{"formula": "an isolated pair of neutral S and K atoms", "case": "lowest electronic state found, the interaction energy over the bare nuclei's repulsion", "xc": "scalar-relativistic r²SCAN", "remark": "not checked against measurements", "Coulomb screening function at an internuclear distance of 1.6 Å": 0.00251, "Coulomb screening function at an internuclear distance of 1.8 Å": 0.000895, "Coulomb screening function at an internuclear distance of 2 Å": -0.000189, "Coulomb screening function at an internuclear distance of 2.2 Å": -0.000887}
{"formula": "an isolated pair of neutral Ni and Kr atoms", "case": "lowest electronic state found, the interaction energy over the bare nuclei's repulsion", "xc": "scalar-relativistic r²SCAN", "remark": "not checked against measurements", "Coulomb screening function at an internuclear distance of 1.2 Å": 0.00335, "Coulomb screening function at an internuclear distance of 1.3 Å": 0.00229, "Coulomb screening function at an internuclear distance of 1.4 Å": 0.00154, "Coulomb screening function at an internuclear distance of 1.5 Å": 0.00102, "Coulomb screening function at an internuclear distance of 1.6 Å": 0.000671, "Coulomb screening function at an internuclear distance of 1.8 Å": 0.000290}
{"formula": "an isolated pair of neutral P and Tc atoms", "case": "lowest electronic state found, the interaction energy over the bare nuclei's repulsion", "xc": "scalar-relativistic r²SCAN", "remark": "not checked against measurements; r2SCAN's free Tc atom has a configuration that isn't the lowest in CCSD(T)", "Coulomb screening function at an internuclear distance of 1.5 Å": 0.00106, "Coulomb screening function at an internuclear distance of 1.6 Å": 0.000389, "Coulomb screening function at an internuclear distance of 1.8 Å": -0.000386, "Coulomb screening function at an internuclear distance of 2 Å": -0.000709}
{"formula": "Cl + Co system (two neutral atoms in free space)", "case": "lowest electronic state found, the interaction energy over the bare nuclei's repulsion", "xc": "scalar-relativistic r²SCAN", "remark": "not checked against measurements", "Coulomb screening function at an internuclear distance of 0.2 Å": 0.264, "Coulomb screening function at an internuclear distance of 0.25 Å": 0.207, "Coulomb screening function at an internuclear distance of 0.3 Å": 0.162, "Coulomb screening function at an internuclear distance of 0.35 Å": 0.127, "Coulomb screening function at an internuclear distance of 0.4 Å": 0.101, "Coulomb screening function at an internuclear distance of 0.45 Å": 0.0810}
{"formula": "Pd + Pb system (two neutral atoms in free space)", "case": "lowest electronic state found, the interaction energy over the bare nuclei's repulsion", "xc": "scalar-relativistic r²SCAN", "remark": "not checked against measurements", "Coulomb screening function at an internuclear distance of 0.4 Å": 0.0616, "Coulomb screening function at an internuclear distance of 0.45 Å": 0.0484, "Coulomb screening function at an internuclear distance of 0.5 Å": 0.0388, "Coulomb screening function at an internuclear distance of 0.6 Å": 0.0260, "Coulomb screening function at an internuclear distance of 0.7 Å": 0.0176, "Coulomb screening function at an internuclear distance of 0.8 Å": 0.0119}
{"formula": "Si + Ca system (two neutral atoms in free space)", "case": "lowest electronic state found, the interaction energy over the bare nuclei's repulsion", "xc": "scalar-relativistic r²SCAN", "remark": "not checked against measurements", "Coulomb screening function at an internuclear distance of 1 Å": 0.0199, "Coulomb screening function at an internuclear distance of 1.1 Å": 0.0140, "Coulomb screening function at an internuclear distance of 1.2 Å": 0.00988, "Coulomb screening function at an internuclear distance of 1.3 Å": 0.00696, "Coulomb screening function at an internuclear distance of 1.4 Å": 0.00494, "Coulomb screening function at an internuclear distance of 1.5 Å": 0.00352}
{"formula": "an isolated pair of neutral Sb and Te atoms", "case": "lowest electronic state found, the interaction energy over the bare nuclei's repulsion", "xc": "scalar-relativistic r²SCAN", "remark": "not checked against measurements", "Coulomb screening function at an internuclear distance of 0.8 Å": 0.0160, "Coulomb screening function at an internuclear distance of 0.9 Å": 0.0115, "Coulomb screening function at an internuclear distance of 1 Å": 0.00811, "Coulomb screening function at an internuclear distance of 1.1 Å": 0.00574, "Coulomb screening function at an internuclear distance of 1.2 Å": 0.00410, "Coulomb screening function at an internuclear distance of 1.3 Å": 0.00296}
{"formula": "isolated neutral Ta–Ta diatomic system", "case": "lowest electronic state found, the interaction energy over the bare nuclei's repulsion", "xc": "scalar-relativistic r²SCAN", "remark": "not checked against measurements; lacks spin-orbit coupling, which matters here", "Coulomb screening function at an internuclear distance of 1.1 Å": 0.00217, "Coulomb screening function at an internuclear distance of 1.2 Å": 0.00141, "Coulomb screening function at an internuclear distance of 1.3 Å": 0.000899, "Coulomb screening function at an internuclear distance of 1.4 Å": 0.000553, "Coulomb screening function at an internuclear distance of 1.5 Å": 0.000321, "Coulomb screening function at an internuclear distance of 1.6 Å": 0.000163}
{"formula": "Ca + Kr system (two neutral atoms in free space)", "case": "lowest electronic state found, the interaction energy over the bare nuclei's repulsion", "xc": "scalar-relativistic r²SCAN", "remark": "not checked against measurements", "Coulomb screening function at an internuclear distance of 1.2 Å": 0.00784, "Coulomb screening function at an internuclear distance of 1.3 Å": 0.00608, "Coulomb screening function at an internuclear distance of 1.4 Å": 0.00467, "Coulomb screening function at an internuclear distance of 1.5 Å": 0.00358, "Coulomb screening function at an internuclear distance of 1.6 Å": 0.00274, "Coulomb screening function at an internuclear distance of 1.8 Å": 0.00157}
{"formula": "Ir + Au system (two neutral atoms in free space)", "case": "lowest electronic state found, the interaction energy over the bare nuclei's repulsion", "xc": "scalar-relativistic r²SCAN", "remark": "not checked against measurements; lacks spin-orbit coupling, which matters here", "Coulomb screening function at an internuclear distance of 2 Å": 7.16e-06, "Coulomb screening function at an internuclear distance of 2.2 Å": -4.77e-05, "Coulomb screening function at an internuclear distance of 2.4 Å": -6.78e-05}
{"formula": "Co + Re system (two neutral atoms in free space)", "case": "lowest electronic state found, the interaction energy over the bare nuclei's repulsion", "xc": "scalar-relativistic r²SCAN", "remark": "not checked against measurements; r2SCAN's free Co atom has a configuration that isn't the lowest in CCSD(T); lacks spin-orbit coupling, which matters here", "Coulomb screening function at an internuclear distance of 1 Å": 0.00452, "Coulomb screening function at an internuclear distance of 1.1 Å": 0.00292, "Coulomb screening function at an internuclear distance of 1.2 Å": 0.00184, "Coulomb screening function at an internuclear distance of 1.3 Å": 0.00113, "Coulomb screening function at an internuclear distance of 1.4 Å": 0.000667, "Coulomb screening function at an internuclear distance of 1.5 Å": 0.000372}
{"formula": "an isolated pair of neutral Cl and Kr atoms", "case": "lowest electronic state found, the interaction energy over the bare nuclei's repulsion", "xc": "scalar-relativistic r²SCAN", "remark": "not checked against measurements", "Coulomb screening function at an internuclear distance of 1.1 Å": 0.0104, "Coulomb screening function at an internuclear distance of 1.2 Å": 0.00754, "Coulomb screening function at an internuclear distance of 1.3 Å": 0.00551, "Coulomb screening function at an internuclear distance of 1.4 Å": 0.00409, "Coulomb screening function at an internuclear distance of 1.5 Å": 0.00311, "Coulomb screening function at an internuclear distance of 1.6 Å": 0.00232}
{"formula": "K + Co system (two neutral atoms in free space)", "case": "lowest electronic state found, the interaction energy over the bare nuclei's repulsion", "xc": "scalar-relativistic r²SCAN", "remark": "not checked against measurements; r2SCAN's free Co atom has a configuration that isn't the lowest in CCSD(T)", "Coulomb screening function at an internuclear distance of 1.4 Å": 0.00177, "Coulomb screening function at an internuclear distance of 1.5 Å": 0.00120, "Coulomb screening function at an internuclear distance of 1.6 Å": 0.000758, "Coulomb screening function at an internuclear distance of 1.8 Å": 0.000271, "Coulomb screening function at an internuclear distance of 2 Å": 1.47e-05, "Coulomb screening function at an internuclear distance of 2.2 Å": -0.000179}
{"formula": "S + Hg system (two neutral atoms in free space)", "case": "lowest electronic state found, the interaction energy over the bare nuclei's repulsion", "xc": "scalar-relativistic r²SCAN", "remark": "not checked against measurements", "Coulomb screening function at an internuclear distance of 2.2 Å": -6.31e-05, "Coulomb screening function at an internuclear distance of 2.4 Å": -7.85e-05}
{"formula": "La + Bi system (two neutral atoms in free space)", "case": "lowest electronic state found, the interaction energy over the bare nuclei's repulsion", "xc": "scalar-relativistic r²SCAN", "remark": "not checked against measurements; r2SCAN's free La atom has a configuration that isn't the lowest in CCSD(T); lacks spin-orbit coupling, which matters here", "Coulomb screening function at an internuclear distance of 1.2 Å": 0.00309, "Coulomb screening function at an internuclear distance of 1.3 Å": 0.00231, "Coulomb screening function at an internuclear distance of 1.4 Å": 0.00174, "Coulomb screening function at an internuclear distance of 1.5 Å": 0.00131, "Coulomb screening function at an internuclear distance of 1.6 Å": 0.000971, "Coulomb screening function at an internuclear distance of 1.8 Å": 0.000513}
{"formula": "Ar + Mn system (two neutral atoms in free space)", "case": "lowest electronic state found, the interaction energy over the bare nuclei's repulsion", "xc": "scalar-relativistic r²SCAN", "remark": "not checked against measurements", "Coulomb screening function at an internuclear distance of 3 Å": 8.52e-05, "Coulomb screening function at an internuclear distance of 3.25 Å": 5.14e-05, "Coulomb screening function at an internuclear distance of 3.5 Å": 2.8e-05}
{"formula": "Sr + Ir system (two neutral atoms in free space)", "case": "lowest electronic state found, the interaction energy over the bare nuclei's repulsion", "xc": "scalar-relativistic r²SCAN", "remark": "not checked against measurements; lacks spin-orbit coupling, which matters here", "Coulomb screening function at an internuclear distance of 1.8 Å": 4.78e-05, "Coulomb screening function at an internuclear distance of 2 Å": -7.56e-05, "Coulomb screening function at an internuclear distance of 2.2 Å": -0.000144}
{"formula": "Zn + Pd system (two neutral atoms in free space)", "case": "lowest electronic state found, the interaction energy over the bare nuclei's repulsion", "xc": "scalar-relativistic r²SCAN", "remark": "not checked against measurements", "Coulomb screening function at an internuclear distance of 1.3 Å": 0.00237, "Coulomb screening function at an internuclear distance of 1.4 Å": 0.00155, "Coulomb screening function at an internuclear distance of 1.5 Å": 0.000984, "Coulomb screening function at an internuclear distance of 1.6 Å": 0.000588, "Coulomb screening function at an internuclear distance of 1.8 Å": 0.000127, "Coulomb screening function at an internuclear distance of 2 Å": -7.83e-05}
{"formula": "an isolated pair of neutral Al and Sn atoms", "case": "lowest electronic state found, the interaction energy over the bare nuclei's repulsion", "xc": "scalar-relativistic r²SCAN", "remark": "not checked against measurements", "Coulomb screening function at an internuclear distance of 1.2 Å": 0.00593, "Coulomb screening function at an internuclear distance of 1.3 Å": 0.00433, "Coulomb screening function at an internuclear distance of 1.4 Å": 0.00317, "Coulomb screening function at an internuclear distance of 1.5 Å": 0.00228, "Coulomb screening function at an internuclear distance of 1.6 Å": 0.00160, "Coulomb screening function at an internuclear distance of 1.8 Å": 0.000642}
{"formula": "an isolated pair of neutral Al and Hf atoms", "case": "lowest electronic state found, the interaction energy over the bare nuclei's repulsion", "xc": "scalar-relativistic r²SCAN", "remark": "not checked against measurements; lacks spin-orbit coupling, which matters here", "Coulomb screening function at an internuclear distance of 0.9 Å": 0.0116, "Coulomb screening function at an internuclear distance of 1 Å": 0.00842, "Coulomb screening function at an internuclear distance of 1.1 Å": 0.00608, "Coulomb screening function at an internuclear distance of 1.2 Å": 0.00433, "Coulomb screening function at an internuclear distance of 1.3 Å": 0.00307, "Coulomb screening function at an internuclear distance of 1.4 Å": 0.00217}
{"formula": "Cr + Mo system (two neutral atoms in free space)", "case": "lowest electronic state found, the interaction energy over the bare nuclei's repulsion", "xc": "scalar-relativistic r²SCAN", "remark": "not checked against measurements", "Coulomb screening function at an internuclear distance of 0.6 Å": 0.0389, "Coulomb screening function at an internuclear distance of 0.7 Å": 0.0254, "Coulomb screening function at an internuclear distance of 0.8 Å": 0.0160, "Coulomb screening function at an internuclear distance of 0.9 Å": 0.0102, "Coulomb screening function at an internuclear distance of 1 Å": 0.00651, "Coulomb screening function at an internuclear distance of 1.1 Å": 0.00409}
{"formula": "Sc + Ni system (two neutral atoms in free space)", "case": "lowest electronic state found, the interaction energy over the bare nuclei's repulsion", "xc": "scalar-relativistic r²SCAN", "remark": "not checked against measurements", "Coulomb screening function at an internuclear distance of 0.5 Å": 0.0632, "Coulomb screening function at an internuclear distance of 0.6 Å": 0.0387, "Coulomb screening function at an internuclear distance of 0.7 Å": 0.0243, "Coulomb screening function at an internuclear distance of 0.8 Å": 0.0159, "Coulomb screening function at an internuclear distance of 0.9 Å": 0.0106, "Coulomb screening function at an internuclear distance of 1 Å": 0.00699}
{"formula": "I + Ir system (two neutral atoms in free space)", "case": "lowest electronic state found, the interaction energy over the bare nuclei's repulsion", "xc": "scalar-relativistic r²SCAN", "remark": "not checked against measurements; lacks spin-orbit coupling, which matters here", "Coulomb screening function at an internuclear distance of 2 Å": -5.85e-06, "Coulomb screening function at an internuclear distance of 2.2 Å": -8.85e-05}
{"formula": "an isolated pair of neutral C and Sc atoms", "case": "lowest electronic state found, the interaction energy over the bare nuclei's repulsion", "xc": "scalar-relativistic r²SCAN", "remark": "not checked against measurements", "Coulomb screening function at an internuclear distance of 1.4 Å": -0.000992, "Coulomb screening function at an internuclear distance of 1.5 Å": -0.00213}
{"formula": "an isolated pair of neutral Xe and Hf atoms", "case": "lowest electronic state found, the interaction energy over the bare nuclei's repulsion", "xc": "scalar-relativistic r²SCAN", "remark": "not checked against measurements", "Coulomb screening function at an internuclear distance of 0.9 Å": 0.00762, "Coulomb screening function at an internuclear distance of 1 Å": 0.00549, "Coulomb screening function at an internuclear distance of 1.1 Å": 0.00401}
{"formula": "Sn + I system (two neutral atoms in free space)", "case": "lowest electronic state found, the interaction energy over the bare nuclei's repulsion", "xc": "scalar-relativistic r²SCAN", "remark": "not checked against measurements", "Coulomb screening function at an internuclear distance of 2.4 Å": -0.000155}
{"formula": "Li + K system (two neutral atoms in free space)", "case": "lowest electronic state found, the interaction energy over the bare nuclei's repulsion", "xc": "scalar-relativistic r²SCAN", "remark": "not checked against measurements", "Coulomb screening function at an internuclear distance of 0.25 Å": 0.290, "Coulomb screening function at an internuclear distance of 0.3 Å": 0.240, "Coulomb screening function at an internuclear distance of 0.35 Å": 0.197, "Coulomb screening function at an internuclear distance of 0.4 Å": 0.163, "Coulomb screening function at an internuclear distance of 0.45 Å": 0.136, "Coulomb screening function at an internuclear distance of 0.5 Å": 0.115}
{"formula": "an isolated pair of neutral Hg and Tl atoms", "case": "lowest electronic state found, the interaction energy over the bare nuclei's repulsion", "xc": "scalar-relativistic r²SCAN", "remark": "not checked against measurements", "Coulomb screening function at an internuclear distance of 0.45 Å": 0.0404, "Coulomb screening function at an internuclear distance of 0.5 Å": 0.0313, "Coulomb screening function at an internuclear distance of 0.6 Å": 0.0199, "Coulomb screening function at an internuclear distance of 0.7 Å": 0.0132, "Coulomb screening function at an internuclear distance of 0.8 Å": 0.00898, "Coulomb screening function at an internuclear distance of 0.9 Å": 0.00621}
{"formula": "C + Ti system (two neutral atoms in free space)", "case": "lowest electronic state found, the interaction energy over the bare nuclei's repulsion", "xc": "scalar-relativistic r²SCAN", "remark": "not checked against measurements; r2SCAN's free Ti atom has a configuration that isn't the lowest in CCSD(T)", "Coulomb screening function at an internuclear distance of 1.2 Å": 0.00134, "Coulomb screening function at an internuclear distance of 1.3 Å": -0.000666, "Coulomb screening function at an internuclear distance of 1.4 Å": -0.00201}
{"formula": "Zn + W system (two neutral atoms in free space)", "case": "lowest electronic state found, the interaction energy over the bare nuclei's repulsion", "xc": "scalar-relativistic r²SCAN", "remark": "not checked against measurements", "Coulomb screening function at an internuclear distance of 0.8 Å": 0.0109, "Coulomb screening function at an internuclear distance of 0.9 Å": 0.00734}
{"formula": "an isolated pair of neutral V and In atoms", "case": "lowest electronic state found, the interaction energy over the bare nuclei's repulsion", "xc": "scalar-relativistic r²SCAN", "remark": "not checked against measurements", "Coulomb screening function at an internuclear distance of 0.6 Å": 0.0383, "Coulomb screening function at an internuclear distance of 0.7 Å": 0.0254, "Coulomb screening function at an internuclear distance of 0.8 Å": 0.0175, "Coulomb screening function at an internuclear distance of 0.9 Å": 0.0125}
{"formula": "an isolated pair of neutral Al and Re atoms", "case": "lowest electronic state found, the interaction energy over the bare nuclei's repulsion", "xc": "scalar-relativistic r²SCAN", "remark": "not checked against measurements; lacks spin-orbit coupling, which matters here", "Coulomb screening function at an internuclear distance of 1.5 Å": 0.00129, "Coulomb screening function at an internuclear distance of 1.6 Å": 0.000807, "Coulomb screening function at an internuclear distance of 1.8 Å": 0.000183, "Coulomb screening function at an internuclear distance of 2 Å": -0.000142, "Coulomb screening function at an internuclear distance of 2.2 Å": -0.000279}